DD-PBE0 on r²SCAN geometries gives an added Cu atom in a-MgAl2O4 (charge state q = 0, lowest-energy site per supercell, averaged over supercells) (remark: not checked against measurements; a learned potential made the glass) a solution energy referenced to the isolated Cu atom of -0.15 eV.
optB88-vdW//rev-vdW-DF2 gives the dissociation of BOC(CH3)(CHC(CH3)(O))* into acac* and B* on Ir(111) (acac: acetylacetonate) (remark: the same calculation in rev-vdW-DF2 missed its lab check) an activation energy (Ea) relative to the adsorbed reactant state of 1.66 eV.
LDA gives polar orthorhombic (Pca21) HfO2 with Cr on 12.5% of the cation sites and compensating vacancies on 3.12% of the O sites (stress-free, one quasi-random Hf28Cr4O62 cell) an average clamped static dielectric constant of 21.2, an εaa(0) at fixed strain, a being the long axis of 19.3, a strain-clamped static dielectric constant εbb of 21.9 and an εc at fixed strain (static, polar axis) of 22.4.
PBEsol (partly with r²SCAN force constants) + T-matrix and Boltzmann transport predicts that Li_Hf in monoclinic hafnium oxide (-3 charge state, excluding phonon scattering by free carriers, isotropic average) (remark: the same calculation in r2SCAN missed its lab check on dopants that give free carriers; the defect's scattering is probably a little low; the host's anharmonic force constants fit less well than usual; rough, as an atom is too loosely held to be harmonic) has a defect density required to reduce the lattice thermal conductivity by 10% at 300 K of 2.2e+19 cm⁻³ and a defect density required to reduce the lattice thermal conductivity by 50% at 300 K of 3.1e+20 cm⁻³.
LDA on r²SCAN geometries predicts that the coherent twin boundary through the anions on (111) in TaC (Fm-3m) (remark: not checked against measurements) has a planar fault energy of 587 mJ/m².
LAK gives H in place of O in the a-HfO2 stack between TaN(001) electrodes, with an added 4.8 O/nm² (at interface 1, 1.9 Å away from the last atomic plane of the electrode, bonded to 2×Hf and 1×Ta, 8.0×10¹³ cm⁻²) (remark: one site in one model; the defect moves or rebonds away from this site; only its sign was checked against measurements) a change in electron barrier height, ΔΦB,n (positive = higher EWF) of 0.08 eV.
HSE06 on r²SCAN+rVV10 geometries predicts that rutile TiO2 (I-4 structure, (001) layer retaining 50% of its full misfit strain on MoO2) (remark: not checked against measurements) has a calculated band gap of 3.53 eV.
rev-vdW-DF2//r²SCAN+rVV10 predicts that bis(cyclopentadienyl)dimethylhafnium adsorbed on a full inhibitor layer of aniline (bound by aniline → C6H6N* + ½ H2; 2.0 per nm²) on bare W(110) slab (simulation cell cross-section 1.48 nm²) (remark: not checked against measurements) has an energy change on adsorption of the intact molecule (negative if bound) of -0.83 eV.
transition-state theory on optB88-vdW//r²SCAN+rVV10 gives (cyclopentadienyl)tris(dimethylamido)hafnium adsorbed on a full inhibitor layer of pivalic acid (bound by tBuCOOH → C5H9O2* + ½ H2; 3.8 per nm²), less one molecule per cell, on bare Ru(0001) slab (surface cell area 1.57 nm², p = 10 Pa) (remark: not checked against measurements; with estimated vibrations) a lg θeq for molecular adsorption at 250 °C, with no reactions considered of -6.9.
HSE06 predicts that wurtzite GaN with Be on 4.17% of the cation sites and Sn on 4.17% of the cation sites (stress-free, one quasi-random Ga44Be2Sn2N48 cell, single domain) (remark: not checked against measurements) has an elastic stiffness C11 of 361 GPa, an elastic stiffness C12 of 131 GPa, an elastic stiffness C13 of 96 GPa, an elastic stiffness C33 of 393 GPa and an elastic stiffness C44 of 99 GPa.
r²SCAN ΔSCF predicts that Ge_i in germanium (Ge) (at the measured lattice, charge 0, atom: Ge with 5 Ge at 2.44 to 2.62 Å, bonded to the defect's own Ge) (remark: such values missed their lab check; one k-point can split like atoms by about 0.3 eV) has a Ge 2p BE shift vs. pristine crystal of 0.10 eV, an initial-state contribution to the Ge 2p core-level shift relative to the perfect crystal of 0.20 eV and a final-state term of the Ge 2p CLS (referenced to the defect-free bulk) of -0.10 eV.
HSE06 on r²SCAN geometries predicts that the inclusion of four cubically stacked layers on (0001) in GaAs (P63mc) (both faces together) (remark: not checked against measurements) has a planar fault energy of -93.9 mJ/m².
rev-vdW-DF2//r²SCAN+rVV10 gives the reaction Ta(NMe2)5 → Ta(NMe2)4* + NMe2* (Ta(NMe2)5 = pentakis(dimethylamido)tantalum) at a full inhibitor layer of butanethiol (bound by BuSH → C4H9S* + ½ H2; 6.1 per nm²) on bare Cu(111) slab (simulation cell cross-section 1.48 nm²) (remark: not checked against measurements; a product has no bond to the surface, and might desorb; a surface atom is drawn up, over an unknown barrier) a reaction energy before product desorption, relative to the separated reactants of 2.23 eV.
RPBE on r²SCAN geometries predicts that the recoil ejection of Mo from the surface of bare (211) face of Mo (kick along the outward normal to the Mo atom, which has 8 Mo-Mo bonds to the surface and is outermost, 0.97 nm² cell at 0 K) (remark: the same calculation in r2SCAN missed its lab check on differences between elements' cohesive energies) has an energy required to fully detach neutral Mo without re-optimisation of any atomic positions of 6.62 eV.
LAK on r²SCAN geometries gives an O atom (neighbours Ga at 1.82 Å (which has 4 O), Zn at 1.92 Å (2 O), In at 2.07 Å (5 O); 3.2 Å from the defect) at an O vacancy (charge +1; the missing O was bonded to 1 Ga and 3 Zn; nearest metals Zn at 1.7 Å, Zn at 1.7 Å, Zn at 2.5 Å, Ga at 2.8 Å and Zn at 3.1 Å) in amorphous phase of In-Ga-Zn-O with 1:3:6 cation stoichiometry (remark: a learned potential made the glass; this form is never the stable one in HSE06) a Ns↑ − Ns↓ in the atom's PAW sphere of 0.005 electrons and a p component of the local spin magnetization in the PAW sphere of 0.041 electrons.
ωB97M-V//ωB97X-D3(BJ) gives the gas-phase dissociation ZnMe(OiPr) → Zn(OiPr) + CH3 (remark: not checked against measurements) a bond dissociation energy (BDE) at 0 K of 3.25 eV.